Compound	Symmetry	Functional	Formation energy [eV per atom]
Ga4Se3S	R3m	BLYP+D3(BJ)	-0.7